DFT results

bare Ge(100), with buckled dimers (p(2×2)), I atom (in H2ISi; bonded to Si, and to Ge of the surface) of reacted SiH2I2 (split into H2ISi (on Ge) and I (on Ge)), coverage 0.78 per nm²; HSE06 ΔSCF on r²SCAN+rVV10 geometries (remark: its lab check passed, but had no case like this; other products may be lower); EB(I 3d5/2) (adsorbate-free surface E_vac = 0, calibrated to one experimental line): 625.30 eV
prereaction complex for gas-phase formation of RuH(C6H6)(CH3O) from Ru(C6H6) and CH3OH by oxidative addition (OA), triplet state; ωB97M-V//ωB97X-D3(BJ) (ωB97X-V for some structures) (remark: not checked against measurements); ΔH_298 with respect to the isolated reactants: -57.9 kJ/mol
aqueous-phase [Ni(C4H4O5)(H2O)5], octahedral, triplet, ligand bound by 1 carboxyl O, protonated at alcohol O; ligand, in any protonation state: L-malate; B3LYP-D4/C-PCM with 12 explicit outer waters; dav(Ni–O_carboxyl): 2.031 Å; mean bond length ⟨Ni–Ow⟩: 2.104 Å; number of H-bonds donated by the solute to the outer waters: 7; number of H-bonds accepted from outer-shell waters: 8
gaseous HfBr2, name: hafnium dibromide; ωB97M-V//ωB97X-D3(BJ) (remark: not checked against measurements; spin-contaminated); first vertical ionization energy: 8.16 eV; adiabatic ionisation potential (AIP): 7.57 eV; vertical electron affinity EA_v: 1.27 eV; adiabatic electron affinity (EA_a): 1.35 eV; vertical electron detachment energy of the anion: 1.46 eV
La on Zr's site in a stack of orthorhombic Hf0.5Zr0.5O2 between TiN(111) electrodes, 2.5 Å from the electrode's outer plane at interface 1, at a site bonded to 6 O, 6.3×10¹³ per cm²; hybrid DFT (HSE06) (remark: one site in one model; run without spin); number of electrons the electrode gains from the defect, from Bader analysis: 0.22; charge state of the La atom by Bader charge partitioning: 1.94 e
amorphous In2O3, O atom (bonded to 3 In; to 4 In without the defect; 2.79 Å from the defect) at an O vacancy (charge +2; the missing O was bonded to 3 In; nearest metals In at 2.2 Å, In at 2.4 Å, In at 2.6 Å, In at 3.2 Å and In at 3.6 Å); HSE06 on r²SCAN geometries (remark: such values missed their lab check; a learned potential made the glass); C_Q (e²qQ/h) of ¹⁷O: 5.65 MHz
CsCu4S3 (space group P4/mmm), r2SCAN structure; r²SCAN+SOC + Boltzmann transport with a constant mean free path (remark: not checked against measurements); transverse ordinary magnetoresistance Δρ/ρ0 (three-axis mean, B × mean free path = 100 T·nm): 1.1 %; transverse ordinary magnetoresistance Δρ/ρ0 (three-axis mean, B × mean free path = 1000 T·nm): 42 %; orbital LMR at B × MFP = 100 T nm (mean of three axes): 0.27 %; orbital LMR at B × MFP = 1000 T nm (mean of three axes): 6.0 %
NiAl(110) bearing 6.5 Cl per nm² on the terrace, etch step *AlCl2 + *Cl → AlCl3(g) (the Al is an adatom, and takes Cl from the terrace), 0.92 nm² supercell; RPBE//r²SCAN+rVV10 (remark: not checked against measurements; another form of the site takes a further ligand with no barrier); reaction energy including product desorption: 0.00 eV; reaction energy to the adsorbed products, before desorption: -0.16 eV; energy of reaction forming the adsorbed product, lowest-energy structure found: -0.60 eV
gallium-doped SiGe (F-43m) with a dopant concentration of 2.2×10²⁰ atoms/cm³ (0.926% of the germanium replaced), ordered alloy supercell, periodic charge-neutral doping, pristine r2SCAN lattice constants, SOC not included; TASK on r²SCAN geometries (remark: not checked against measurements); p/NA: 1
adsorbed iron cluster of 6 atoms on graphene, lowest-lying isomer found, unreacted with the support; r²SCAN+rVV10 (remark: this method missed its lab check); −E_form per atom of the adsorbed cluster, relative to isolated adatoms (positive = stable): 1.96 eV; binding energy of one atom to the rest of the adsorbed cluster, relative to an isolated adatom (positive if bound): 2.90 eV; E_form per atom (vs. bulk metal): 2.27 eV; Eb/n relative to isolated gas-phase atoms (positive = bound): 2.61 eV; E_4 + E_2 − EN (adsorbed clusters, N the total number of atoms): 4.05 eV; E_3 + E_3 − EN (adsorbed clusters, N the total number of atoms): 4.22 eV
a free-standing (010) film of 6 cation layers cut from monoclinic (P21/c) HfO2, with 2 × (O replaced by NH) on each face per 26 Å² cell; r²SCAN+rVV10 (remark: not checked against measurements); average bond length in cation layer 1 from the surface (averaged over both surfaces): 2.108 Å; average bond length in cation layer 2 from the surface (averaged over both surfaces): 2.143 Å; average bond length in cation layer 3 from the surface (averaged over both surfaces): 2.122 Å
aqueous cleavage of the Si-O bond of Si(OH)2-O in the ring Si(OH)2O(SiH2O) (a cluster model of strained SiO2) by acid hydrolysis with H3O⁺, plus 3 explicit H2O, etchant conc. 1 M, proceeding associatively on a path other than the lowest found; PBE0-D3(BJ)/SMD//B3LYP-D4 (remark: this method missed its lab check; probably too high, as the hydronium must stay beside the bond); ΔG‡ at 25 °C (maximum rise in G from the reactants or any prior minimum): 48.0 kJ/mol
aqueous reaction with reactants CH3C(O)OOH and Si(OH)(SiH3)3 and products CH3COOH and Si(OH)(SiH3)2(OSiH3), un-ionized molecules at 1 M in pure water, without explicit solvation; ωB97M-V/C-PCM//B3LYP-D4 (remark: checked against only a few measurements); Gibbs free energy of reaction at 25 °C: -520.9 kJ/mol
AlIr (space group Pm-3m), neutral aluminum vacancy, Δμ_Al = 0 relative to the pure element; r²SCAN+rVV10 on rescaled r²SCAN geometries (remark: not checked against measurements; the real crystal is probably full of vacancies, unlike this ideal one); E_form: 1.49 eV
dipolar dissociation (DD) channel e⁻ + NbF5(C2H4) → F⁻ + [NbF4(C2H4)]⁺ + e⁻ (gas phase); PBE0-D3(BJ)//ωB97X-D3(BJ) (remark: not checked against measurements); 0 K thermochemical limit for the reaction: 9.45 eV
gas-phase elimination of an atomic oxygen anion from RhOCl2⁻ to leave RhCl2; ωB97M-V//ωB97X-D3(BJ) (remark: not checked against measurements; unsure, as CCSD(T) disagrees); dissociation energy (T = 0 K): 5.27 eV
second transition state in the aqueous cleavage of the Si-O bond of Si(OH)-O at a corner of the cage Si4O6, whose other corners bear H (a cluster model of SiO2) by HF2⁻, 3 further explicit waters, etchant at 1 mol/L, associative path; at this point: Si-O breaks; B3LYP-D4/C-PCM; silicon–oxygen separation along the bond to the leaving group: 2.254 Å; magnitude of the imaginary frequency ν‡: 186 cm-1
fluorine substituting for oxygen in amorphous indium zinc oxide with In:Zn = 1:2, 4-fold O site, pre-defect distances 1.96/2.03 Å to Zn and 2.06/2.46 Å to In; hybrid DFT (HSE06) (remark: a learned potential made the glass; not checked against measurements; one site in one model); incorporation energy of ½F2 into the O vacancy (initial charge 0, final charge +1, Fermi energy at the CBM, negative if exothermic): -3.91 eV; incorporation energy of ½F2 into the O vacancy (initial charge +2, final charge +1, Fermi energy at the CBM, negative if exothermic): -5.83 eV
mono-H-terminated Si(111), one H per top-layer Si, etch step (*Si)SiF3 + H2O(g) → *SiH + SiF3(OH)(g) (H2O breaking the last Si-Si back bond), 1.15 nm² supercell; ωB97M-V//r²SCAN+rVV10 (remark: r2SCAN+rVV10 missed its lab check on barriers); Ea from the adsorbed state: 1.66 eV; ETS relative to the separated reactants: 1.46 eV; reverse activation barrier relative to the adsorbed products: 2.57 eV; Ea,overall (largest rise from any state to a later one, incl. desorption): 1.66 eV
RuF3 adsorbate on Al-terminated RuAl(100) bearing 4.7 I atoms nm⁻², supercell area of 1.07 nm²; rev-vdW-DF2 (remark: this method missed its lab check on clean surfaces); adsorption energy E_ads (negative = bound): -6.56 eV
β-Si3N4(0001) with 6.0 Si-H and 6.0 NH per nm², recoil ejection of H from the surface, momentum imparted along the outward normal to the topmost atom, H, held to the surface by 1 H-Si bond, 1.50 nm² surface cell at 0 K; HSE06 on r²SCAN geometries (remark: not checked against measurements); energy to remove a neutral H atom to infinity without relaxation: 4.05 eV
Ru at the Σ5 (310)/[001] symmetric tilt GB in body-centred cubic Mo, area per solute atom of 0.78 nm²; RPBE (remark: only its sign in r2SCAN was checked against measurements); change in ideal work of separation per segregant atom, Rice-Wang thermodynamic model, segregant remaining at its as-fractured site (negative if embrittling): -0.22 eV
the gas-phase reaction SiCl2(OiPr)2 → SiCl2(OiPr) + OiPr; CCSD(T)//PBE0-D3(BJ) (remark: not checked against measurements); BDE at 298 K: 517.1 kJ/mol
the gas-phase abstraction CrO2Cl2 + H → CrO2Cl + HCl; PBE0-D3(BJ)//ωB97X-D3(BJ) (remark: the same calculation in ωB97M-V missed its lab check on activation energies); Δ‡H at 298 K (doublet PES, referenced to separated reactants): 6.0 kJ/mol
Hf(CH3)2Cp2 adsorbed on Hf/N-terminated HfN(100); optB88-vdW//rev-vdW-DF2 (remark: the same calculation in rev-vdW-DF2 missed its lab check on binding energies; the program warned about an electronic state); adsorption free energy in the harmonic approximation at 200 °C and 10 Pa: 0.11 eV; adsorption free energy in the harmonic approximation at 300 °C and 10 Pa: 0.39 eV; adsorption free energy in the harmonic approximation at 400 °C and 10 Pa: 0.66 eV
near-interfacial nitrogen vacancy in the SiO2/GaN(1-100) system, distance from interface 2 into GaN = 1.8 Å, 4 bonds to Ga; hybrid DFT (HSE06) (remark: one site in one model); net spin magnetic moment in charge state -1: 0.00 μB; nearest Ga–Ga spacing across the vacancy for q = -1: 2.55 Å
costibite (cobalt sulfoantimonide), crystal structure from r²SCAN, cell edges a, b, c in order of increasing length; PBEsol + Boltzmann transport with a constant mean free path (remark: not checked against measurements; it has a gap, or nearly one, in some functional, so may be no metal); transverse ordinary magnetoresistance Δρ/ρ0 (three-axis mean, B × mean free path = 100 T·nm): 1.1 %; transverse ordinary magnetoresistance Δρ/ρ0 (three-axis mean, B × mean free path = 1000 T·nm): 65 %; orbital LMR at B × MFP = 100 T nm (mean of three axes): 0.12 %; orbital LMR at B × MFP = 1000 T nm (mean of three axes): 4.4 %
ZrO2(-111) (monoclinic, clean surface), O atom (bonded to H and C, and to Zr of the surface) of intact adsorbed acetic acid, areal coverage of 0.75 per square nanometer; r²SCAN ΔSCF on r²SCAN+rVV10 geometries (remark: not checked against measurements; at best metastable, as a reacted form is lower); ΔEB(O 1s) referenced to gas-phase AcOH (O bonded to H and C): -1.74 eV; initial-state part of the O 1s shift (relative to O bonded to H and C in gaseous AcOH): 0.27 eV; final-state (screening) part of the O 1s shift (relative to O bonded to H and C in gaseous AcOH): -2.01 eV
amorphous Ta2O5 with 4.7 OH per nm², reaction O-H* + Mo(cht)(CO)3 → O-Mo(CO)3(cht·H)* (Mo(cht)(CO)3 = tricarbonyl(cycloheptatriene)molybdenum), 1.27 nm² cell, gas at 10 Pa; transition-state theory on optB88-vdW//r²SCAN+rVV10 (remark: r2SCAN+rVV10 missed its lab check on sticking probabilities; one patch of a glass that a learned potential made; the product can fall back, so it assumes a further step that takes 1 s; the saddle may be that of another motion; the slab has a lower form; with estimated vibrations); log10 of the net turnover frequency in s⁻¹ at 150 °C, neglecting competing reactions: -6.0; log10 of the net turnover frequency in s⁻¹ at 250 °C, neglecting competing reactions: -5.8; log10 of the net turnover frequency in s⁻¹ at 350 °C, neglecting competing reactions: -7.2; log10 of the net turnover frequency in s⁻¹ at 450 °C, neglecting competing reactions: -8.3
a-InGaZnO4, 9 non-hydroxyl O atoms (those within 4 Å of the defect) at interstitial H (charge +1; as a hydroxyl; nearest metals Zn at 2.5 Å, Zn at 2.5 Å, In at 2.6 Å, Zn at 2.7 Å and Ga at 3.1 Å); DFT (r2SCAN) (remark: not checked against measurements; a learned potential made the glass; includes a lasting rearrangement of the glass; without the cell's charged background, about 0.2 eV higher per unit of positive charge); average initial-state O 1s core-level binding energy shift relative to the same atoms in the defect-free structure: -0.05 eV
the gas-phase dissociation PdOBr → PdO + Br; B2GP-PLYP-D3(BJ)//ωB97X-D3(BJ) (remark: not checked against measurements); 0 K bond dissociation energy: 2.58 eV
Ru(0001) (clean surface), (cyclopentadienyl)tris(dimethylamido)hafnium adsorbed on a full inhibitor layer of 1-hexyne (bound by BuCCH → C6H9* + ½ H2; 6.3 per nm²), surface cell area 1.57 nm²; r²SCAN+rVV10 (remark: not checked against measurements); molecular adsorption energy (negative if bound): -0.63 eV